DFT results

1. Zr6MnSe2 (#189): r²SCAN Fermi-level density of states 0.63 per eV per atom
2. Sc2TiZnO (P4/mmm): r²SCAN Fermi-level density of states 0.51 per eV per atom
3. Rh3CuAl4 (Pmmm): r²SCAN Fermi-level density of states 0.38 per eV per atom
4. Sc2AlN (#194): r²SCAN Fermi-level density of states 0.54 per eV per atom